DFT-LDA predicts that neutral antisite Ta on the Ti sublattice in Si4 Ta2 Ti1 W1 (#25) (calculated in a cell of 32 atoms) has a density of states within about 0.4 eV of the Fermi energy of 0.469 states/eV per atom.
GGA-PBE predicts that Co1 Fe1 Mn2 (#99) has a cell parameter a of 2.814 Å and a lattice parameter c of 5.779 Å.
r2SCAN+rVV10 predicts that the (100) surface of Ni2GeSi (P21) (14.0 Å film) (remark: doubtful: it includes the strain energy of another functional's geometry) has a specific surface energy of 0.95 J m⁻².
MACE-MPA-0+D3(BJ) (machine-learned potential) gives C6 Ge2 Si1 Sn3(010) (#8) (10.2 Å thick) a specific surface energy of 1.53 J m⁻².
r²SCAN gives a 2D slab of Hf2 S8 Sn1 Ti1 (#8) (number of layers: 2) (remark: doubtful) a conduction band minimum below the vacuum level of 5.83 eV.
GGA-PBEsol predicts that a neutral Al vacancy (site 2 of 3) in YAl3O6 (R3) (40-atom cell, from the pure elements) has a formation energy E_f of 11.46 eV.
DFT-LDA predicts that Co1 Fe1(100) (#65) (9.9 Å thick) has an electron work function of 3.98 eV.
GGA-PBEsol predicts that Cd1 Mg1 Te2(110) (#122) (4.6 Å thick) has a specific surface energy of 0.28 J m⁻².
As measured, bulk Ga2O3 (β, C2/m) has an optical gap of 4.7 eV (single crystal, (100) face, UV transmission). GLLB-SC gives β-Ga2O3(100) (#12) (11.9 Å thick) a calculated electronic band gap of 4.59 eV.
Stillinger-Weber (force field) predicts that Cd2 Hg1 S1 Te2 (#44) has an incompressibility of 48 GPa.
vdW-DF-cx predicts that a neutral Te-site vacancy in Pt1 Se1 Te1 (#156) (calculated in a cell of 27 atoms) has a density of states within about 0.4 eV of the Fermi energy of 0.372 states/eV per atom.
PET-OMat-S (machine-learned potential) predicts that Os1 P8 Ru3 (#12) has an aggregate shear-wave velocity V_S of 4.394 km/s and a Debye temperature from elastic wave velocities of 589.4 K.
GGA-PBEsol predicts that C1 Hf1 N1 Ti1 (#160) has a density of states within about 0.4 eV of the Fermi energy of 0.288 states/eV per atom.
GGA-PBE predicts that a Sb dopant on a Si site in Cs2 F6 Si1 (#225) (1/4 substitution) has a substitution energy of 6.20 eV.
GGA-PBEsol gives a neutral Al vacancy (next to 8 Al, 2 Nb and 2 Ta) in TaNbAl6 (C2/m) (24-atom cell) a mean radial shift ⟨Δr⟩ of the defect's first neighbours (negative if inward) of -0.027 Å and a maximum host-atom displacement of 0.068 Å.
HSE predicts that a Bi dopant on a W site in 2H-WSe2 (1/8 substitution) (remark: doubtful: the step to a band edge, which was taken from another method's bands, may not hold here) has a calculated energy gap between occupied and unoccupied states of 0.000 eV.
GGA-PBEsol predicts that Mo1 N3 W2 (#187) (remark: without LO-TO splitting) has an ω_max(Γ) of 501 1/cm.
HSE06@PBE predicts that Cs2 F1 H1(11-20) (#166) (8.8 Å thick) has a conduction band minimum below the vacuum level of 0.66 eV.
Measurements on Te (A8, P3121) find a work function of 4.76 eV (photoelectric). LAK gives the (10-11) surface of trigonal Te (P3221) (14.8 Å film) an electron work function of 4.54 eV.
As measured, O4 Si1 Zr1 (phase not stated) has a band gap of 6.5 eV. HSE predicts that O4 Si1 Zr1 (#119) has a calculated electronic band gap of 6.41 eV.
GGA-PBEsol gives Ga1 In1 N1 Sb1(11-20) (#160) (5.8 Å thick) a mean distance to the closest neighbouring atom of 2.133 Å, a z_max − z_min of the slab's atomic positions of 4.882 Å and a minimum distance between any two atoms of 1.851 Å.
rev-vdW-DF2 predicts that neutral antisite Pb on the Te sublattice in Pb1 Se1 Sn1 Te1 (#129) (calculated in a cell of 32 atoms) has a calculated energy gap between occupied and unoccupied states of 0.000 eV.
GGA-PBEsol predicts that As3 Nb4 P1 (#5) has an average bond length from P to its 6 closest atoms of 2.564 Å and an average bond length from As to its 6 closest atoms of 2.594 Å.
r2SCAN+rVV10 gives a 2D slab of Mn1 P1 Se3 (#12) (number of layers: 2) (remark: not the ground state) a maximum atom-resolved spin moment of 4.440 μ_B.
MACE-MPA-0 (machine-learned potential) predicts that B1 In1 N1 P1 (#156) has a ΔH_f of -0.10 eV atom⁻¹.
PBEsol+D3(BJ) predicts that In2SiGeO7 (Cm) has a cell volume per atom of 12.3 Å^3/atom.
PBE+D3(BJ) gives a neutral Ta vacancy in 2H-TaS2 (P63/mmc) (24-atom cell) a mean radial shift ⟨Δr⟩ of the defect's first neighbours (negative if inward) of 0.022 Å and a maximum host-atom displacement of 0.068 Å.
GGA-PBEsol predicts that Bi2 Ga1 In1(001) (#115) (9.5 Å thick) (remark: doubtful: it includes the strain energy of another functional's geometry) has a specific surface energy of 0.32 J m⁻².
RPBE predicts that a neutral O vacancy (next to 1 Ge) in Zr2GeSiO8 (I-4) (24-atom cell, from the pure elements) (remark: doubtful: it includes the strain energy of another functional's geometry) has a formation energy E_f of 2.94 eV.
revPBE+D3 predicts that Ga1 In1 O4 Zn1(11-20) (#160) (8.3 Å thick) (remark: doubtful: it includes the strain energy of another functional's geometry) has a specific surface energy of 1.39 J m⁻².
GGA-PBE predicts that a neutral P-site vacancy (next to 3 Al and 1 In) in Al1 Ga1 In2 P4 (#156) (supercell size: 32 atoms, reference: pure elements) (remark: doubtful: it includes the strain energy of another functional's geometry) has a formation energy E_f of 3.28 eV.
GGA-PBEsol predicts that face-centered cubic Pd(111) (11.2 Å thick) has a density of states within about 0.2 eV of the Fermi energy of 2.239 states/eV per atom.